At the r²SCAN + one-dimensional multiphonon theory with HSE06 coupling level, the complex formed by a Sn-for-In substitution and a vacant O site in bixbyite indium sesquioxide (Ia-3) (In site with O coordination number 6 and average bond distance 2.19 Å, supercell moment 1 μB for charge +2, 0 μB for charge +1) (remark: one charge is never the lowest (negative U); the pair isn't bound at some charges; from an extrapolated curve; near or past the s-wave limit, so it only shows fast capture; such values missed their lab check badly, and real capture can be far faster) shows an electron capture cross-section σ_n at 300 K via direct multiphonon emission, defect charge q = +2 before capture of 7.4e-12 cm².
At the HSE06 + one-dimensional multiphonon theory level, a Hf-for-Al substitution in wurtzite aluminium nitride (net spin moment: 1 μB for charge 0, 2 μB for charge -1) (remark: the spin is unsure; such values missed their lab check badly, and real capture can be far faster) shows an electron capture cross-section σ_n at 300 K via direct multiphonon emission, defect charge q = 0 before capture of 4.3e-17 cm², an electron capture cross-section σ_n at 150 K via direct multiphonon emission, defect charge q = 0 before capture of 5.3e-18 cm², an electron capture cross-section σ_n at 450 K via direct multiphonon emission, defect charge q = 0 before capture of 1.2e-16 cm², an electron trapping coefficient at 300 K via direct multiphonon emission, trap charge state 0 prior to capture of 9.2e-10 cm³/s and a thermal activation energy of σ_n near 300 K, electron capture at q = 0 of 0.07 eV.
At the DD-r²SCAN + one-dimensional multiphonon theory with HSE06 coupling level, a Sc-for-Si substitution in 3C-carborundum (net spin moment: 1 μB for charge 0, 0 μB for charge -1) (remark: from an extrapolated curve; near or past the s-wave limit, so it only shows fast capture; such values missed their lab check badly, and real capture can be far faster) shows a hole trapping cross-section at 300 K, direct multiphonon mechanism, trap charge -1 before capture of 5.1e-14 cm².
According to HISS + one-dimensional multiphonon theory with HSE06 coupling, a Pd-for-In substitution in zinc-blende indium monophosphide (F-43m) (net spin moment: 2 μB for charge +1, 3 μB for charge 0) (remark: the same atoms are lower as another defect; the spin is unsure; from an extrapolated curve; such values missed their lab check badly, and real capture can be far faster) has a hole trapping cross-section at 300 K, direct multiphonon mechanism, trap charge 0 before capture of 2.9e-14 cm².
According to r²SCAN + one-dimensional multiphonon theory with HSE06 coupling, the complex formed by a Mg-for-Ga substitution and a vacant Ga site in β-gallia (C2/m) (Ga sites with 4 O at avg. 1.84 Å and 6 O at avg. 2.00 Å, spin moment 1 μB for charge +1 and 2 μB for charge 0, metastable state at charges +1 and 0) (remark: the same atoms are lower as another defect; may be a broken-symmetry spin state; one charge is never the lowest (negative U); the pair isn't bound at some charges; the carrier changes its orbital on the way; other routes probably dominate; such values missed their lab check badly, and real capture can be far faster) has an electron capture cross-section σ_n at 300 K via direct multiphonon emission, defect charge q = +1 before capture of 1.5e-22 cm².
According to r²SCAN + one-dimensional multiphonon theory with HSE06 coupling, a Si-for-Y substitution in cubic yttrium(III) oxide (Ia-3) (on Y bonded to 6 O at 2.28 Å on average, magnetization 1 μB per cell at charge 0 and 0 μB per cell at charge -1, not the lowest-energy form at charge 0) (remark: it has rearranged away from the named sites; one charge is never the lowest (negative U); the host also self-traps holes; from an extrapolated curve; other routes probably dominate; such values missed their lab check badly, and real capture can be far faster) has a hole trapping cross-section at 300 K, direct multiphonon mechanism, trap charge -1 before capture of 2.1e-20 cm².
According to DD-r²SCAN + one-dimensional multiphonon theory with HSE06 coupling, As on O's site in wurtzite ZnO (P63mc) (net spin 2 μB at charge +1 and 1 μB at charge 0) (remark: the carrier changes its orbital on the way; from an extrapolated curve; depends on where the coupling is taken; such values missed their lab check badly, and real capture can be far faster) has a hole trapping cross-section at 300 K, direct multiphonon mechanism, trap charge 0 before capture of 1.3e-19 cm².
At the r²SCAN + one-dimensional multiphonon theory with HSE06 coupling level, the complex formed by Te at a substitutional site and an interstitial C atom in c-elemental silicon (net spin moment: 0 μB for charge +2, 1 μB for charge +1) (remark: the carrier changes its orbital on the way; such values missed their lab check badly, and real capture can be far faster) shows a hole trapping cross-section at 300 K, direct multiphonon mechanism, trap charge +1 before capture of 3.1e-21 cm².
According to HISS + one-dimensional multiphonon theory with HSE06 coupling, the complex formed by a B-for-Si substitution and a vacant N site in β-trisilicon tetranitride (N site with Si coordination number 3 and average bond distance 1.73 Å, supercell moment 0 μB for charge 0, 1 μB for charge -1) (remark: one charge is never the lowest (negative U); from an extrapolated curve; such values missed their lab check badly, and real capture can be far faster) has an electron capture cross-section σ_n at 300 K via direct multiphonon emission, defect charge q = 0 before capture of 5.3e-16 cm².
At the DD-r²SCAN + one-dimensional multiphonon theory with HSE06 coupling level, a Mo-for-Al substitution in α-aluminium oxide (net spin moment: 1 μB for charge +2, 2 μB for charge +1) (remark: from an extrapolated curve; depends on where the coupling is taken; such values missed their lab check badly, and real capture can be far faster) shows a hole trapping cross-section at 300 K, direct multiphonon mechanism, trap charge +1 before capture of 1.4e-23 cm².
At the HSE06 + one-dimensional multiphonon theory level, P on O's site in rutile SnO2 (P42/mnm) (net spin 1 μB at charge +4 and 0 μB at charge +3) (remark: it has rearranged away from the named sites; one charge is never the lowest (negative U); the same atoms are lower as another defect; an unsure charge correction; from an extrapolated curve; near or past the s-wave limit, so it only shows fast capture; such values missed their lab check badly, and real capture can be far faster) shows an electron capture cross-section σ_n at 300 K via direct multiphonon emission, defect charge q = +4 before capture of 3.3e-12 cm², an electron capture cross-section σ_n at 150 K via direct multiphonon emission, defect charge q = +4 before capture of 6.7e-12 cm², an electron capture cross-section σ_n at 450 K via direct multiphonon emission, defect charge q = +4 before capture of 2.1e-12 cm², an electron trapping coefficient at 300 K via direct multiphonon emission, trap charge state +4 prior to capture of 8.1e-05 cm³/s and a thermal activation energy of σ_n near 300 K, electron capture at q = +4 of -0.03 eV.
At the HSE06 + one-dimensional multiphonon theory level, Sn on La's site in hexagonal La2O3 (P-3m1) (net spin 0 μB at charge +1 and 1 μB at charge 0, in a metastable form at charge 0) (remark: one charge is never the lowest (negative U); the carrier changes its orbital on the way; one vibration describes it poorly; the host also self-traps holes; other routes probably dominate; such values missed their lab check badly, and real capture can be far faster) shows a hole trapping cross-section at 300 K, direct multiphonon mechanism, trap charge 0 before capture of 7.7e-24 cm², a hole trapping cross-section at 450 K, direct multiphonon mechanism, trap charge 0 before capture of 7.6e-23 cm², a C_p (300 K, direct multiphonon capture, defect charge q = 0 before capture) of 6e-17 cm³/s and an E_a of the hole-capture cross-section σ_p(T) around 300 K (initial charge state q = 0) of 0.13 eV.
According to HSE06 + one-dimensional multiphonon theory, the complex formed by a Li-for-Ga substitution and a Zn-for-Ga substitution in α-gallium mononitride (net spin moment: 1 μB for charge -2, 0 μB for charge -3) (remark: the pair isn't bound at some charges; other routes probably dominate; depends on where the coupling is taken; such values missed their lab check badly, and real capture can be far faster) has an electron capture cross-section σ_n at 300 K via direct multiphonon emission, defect charge q = -2 before capture of 1.7e-20 cm², an electron capture cross-section σ_n at 150 K via direct multiphonon emission, defect charge q = -2 before capture of 1.6e-21 cm², an electron capture cross-section σ_n at 450 K via direct multiphonon emission, defect charge q = -2 before capture of 5.9e-20 cm², an electron trapping coefficient at 300 K via direct multiphonon emission, trap charge state -2 prior to capture of 4.6e-13 cm³/s and a thermal activation energy of σ_n near 300 K, electron capture at q = -2 of 0.08 eV.
At the DD-r²SCAN + one-dimensional multiphonon theory with HSE06 coupling level, a Sb-for-Ga substitution in cubic gallium monoarsenide (net spin moment: 1 μB for charge +1, 0 μB for charge 0) (remark: such values missed their lab check badly, and real capture can be far faster) shows an electron capture cross-section σ_n at 300 K via direct multiphonon emission, defect charge q = +1 before capture of 5.6e-14 cm².
According to HSE06 + one-dimensional multiphonon theory, the complex formed by a C-for-O substitution and an interstitial H atom in ordered Hf0.5Zr0.5O2 (Pc) (O site, 1 Hf + 2 Zr neighbours at a mean 2.11 Å, net moment 0 μB at charge +1 and 1 μB at charge 0) (remark: a lower electronic state was found; one charge is never the lowest (negative U); the carrier changes its orbital on the way; one vibration describes it poorly; from an extrapolated curve; near or past the s-wave limit, so it only shows fast capture; such values missed their lab check badly, and real capture can be far faster) has an electron capture cross-section σ_n at 300 K via direct multiphonon emission, defect charge q = +1 before capture of 1.2e-14 cm², an electron capture cross-section σ_n at 150 K via direct multiphonon emission, defect charge q = +1 before capture of 8.9e-15 cm², an electron capture cross-section σ_n at 450 K via direct multiphonon emission, defect charge q = +1 before capture of 1.8e-14 cm², an electron trapping coefficient at 300 K via direct multiphonon emission, trap charge state +1 prior to capture of 1.1e-07 cm³/s and a thermal activation energy of σ_n near 300 K, electron capture at q = +1 of 0.03 eV.
According to HISS + one-dimensional multiphonon theory with HSE06 coupling, the complex formed by a Li-for-Zn substitution and a N-for-O substitution in indium gallium zinc oxide (InGaZnO4) (P2/m) (ordered cation arrangement, at the O site with 2 Ga and 2 Zn nearest neighbours, mean distance 2.03 Å, net magnetization 2 μB in charge state +2 and 1 μB in charge state +1, metastable structure in charge state +2) (remark: one charge is never the lowest (negative U); such values missed their lab check badly, and real capture can be far faster) has a hole trapping cross-section at 300 K, direct multiphonon mechanism, trap charge +1 before capture of 2.9e-18 cm².